Simulation summary

With DFT (LDA), we obtain for a neutral B interstitial in AlB2-type manganese diboride (24-atom cell, B-rich growth conditions) (remark: doubtful: it includes the strain energy of another functional's geometry) a formation enthalpy of 3.03 eV.
With rVV10, we obtain for a neutral Se monovacancy (3-fold site) in Sb<sub>6</sub>SSe<sub>4</sub>Te<sub>4</sub> (space group Cm, #8) (30 atoms per supercell, pure elements as reference) a formation enthalpy of 1.49 eV.
Calculations on a neutral O monovacancy (site 3 of 8) in MgCdZn<sub>2</sub>O<sub>4</sub> (space group P3m1, #156) (48 atoms per supercell, pure elements as reference) with MACE-MPA-0+D3(BJ) (machine-learned potential) yield a formation enthalpy of 4.42 eV.
Calculations on a neutral Na monovacancy (next to 1 Br and 5 Cl) in Na<sub>6</sub>Cl<sub>5</sub>Br (space group C2/m, #12) (36 atoms per supercell, pure elements as reference) with RPBE (remark: doubtful: it includes the strain energy of another functional's geometry) yield a formation enthalpy of 4.48 eV.
With DFT (PBE), we obtain for a neutral La monovacancy (site 1 of 3) in LaY (space group R3m, #160) (24-atom cell, Y-rich growth conditions) a formation enthalpy of 1.72 eV.
Calculations on a neutral Al monovacancy (site 2 of 4) in Ta<sub>3</sub>Al<sub>5</sub> (space group Pmmm, #47) (32-atom cell, Al-rich growth conditions) with rSCAN (remark: doubtful: it includes the strain energy of another functional's geometry) yield a formation enthalpy of 1.60 eV.
With DFT (PBEsol), we obtain for a neutral Zr vacancy in ZrO2 (space group Pca21) (24-atom cell, O-rich) a formation enthalpy of 5.70 eV.
Calculations on a neutral H interstitial in WMo3Te8 (space group Pmm2) (24-atom cell, from the pure elements) with DFT (PBE) (remark: doubtful: it includes the strain energy of another functional's geometry) yield a formation enthalpy of 0.55 eV.
Calculations on a neutral Ga monovacancy (site 1 of 2) in InGa<sub>5</sub>Al<sub>2</sub>N<sub>8</sub> (space group I-4m2, #119) (32 atoms per supercell, pure elements as reference) with DFT (PBEsol) yield a formation enthalpy of 7.47 eV.
Calculations on a neutral N monovacancy (next to 2 Nb and 4 Ta) in TaNbN<sub>2</sub> (space group Pmm2, #25) (32 atoms per supercell, pure elements as reference) with PET-MAD-S 1.6 (machine-learned potential) yield a formation enthalpy of 3.53 eV.
With PET-MAD-S 1.6 (machine-learned potential), we obtain for a neutral I interstitial in La<sub>2</sub>Al<sub>2</sub>I (space group P6<sub>3</sub>/mmc, #194) (40 atoms per supercell, pure elements as reference) a formation enthalpy of 0.41 eV.
With MACE-MPA-0 (machine-learned potential), we obtain for a neutral As-on-P antisite in Al<sub>2</sub>AsP (space group P-4m2, #115) (32 atoms per supercell, pure elements as reference) a formation enthalpy of 0.29 eV.
With DFT (r2SCAN), we obtain for a neutral Zn monovacancy in ZnS (zinc sulfide) (space group I-4m2, #119) (32-atom supercell at -1.2% equibiaxial strain parallel to (001), S-rich growth conditions) (remark: doubtful: it includes the strain energy of another functional's geometry) a formation enthalpy of 2.73 eV.
Calculations on a neutral C-on-Si antisite (site 1 of 3) in SnSi<sub>3</sub>CGe<sub>3</sub> (space group P3m1, #156) (32 atoms per supercell, pure elements as reference) with DFT (PBEsol) yield a formation enthalpy of 2.12 eV.
Calculations on a neutral Y monovacancy in YAgMg (space group P31m, #157) (27 atoms per supercell, pure elements as reference) with MACE-MPA-0 (machine-learned potential) yield a formation enthalpy of 0.74 eV.
Calculations on a neutral Nb vacancy in NbSiC2 (space group P63mc) (32-atom cell, from the pure elements) with DFT (r2SCAN) yield a formation enthalpy of 3.32 eV.